Calculated properties

compound, space group, case, theory, remark, result
CdScInO4, R3m, -1.5% uniaxial strain along [0001], r2SCAN meta-GGA, -, direction-averaged hole mass mh (harmonic mean) 2.328 m_0
monoclinic InCuBr4, "P2/m, No. 10", -, r2SCAN+D4, doubtful, direction-averaged hole mass mh (harmonic mean) 2.933 m_0
tetragonal Hf2GeSiO8, "I-4, No. 82", -1.5% [100] uniaxial strain, DFT (PBEsol), -, "direction-averaged hole mass mh (harmonic mean) 1.349 m_0; E(ε) − E(0) 2.261 meV/atom; σ (uniaxial, tension positive) -4.674 GPa"
WSSe, -, "sheet, +4% uniaxial strain along a shortest lattice vector", r2SCAN meta-GGA, -, direction-averaged hole mass mh (harmonic mean) 1.874 m_0; E(ε) − E(0) 18.16 meV/atom; uniaxial membrane stress (negative in compression) 4.606 N/m
B4 MgO, -, -, WC, -, direction-averaged hole mass mh (harmonic mean) 0.978 m_0
rhombohedral ZnK4AsP, "R3m, No. 160", "uniaxial strain ∥ [11-20]: +3%, transverse dimensions constant", DFT (PBEsol), doubtful, direction-averaged hole mass mh (harmonic mean) 2.147 m_0
PbTe, -, sheet, GLLB-SC, -, direction-averaged hole mass mh (harmonic mean) 0.474 m_0
PbSnI6, -, "sheet, +4.8% biaxial strain in its plane", DFT (PBEsol), -, direction-averaged hole mass mh (harmonic mean) 1.578 m_0; E(ε) − E(0) 9.575 meV/atom; mean in-plane stress (σxx + σyy)/2 (negative in compression) 0.492 N/m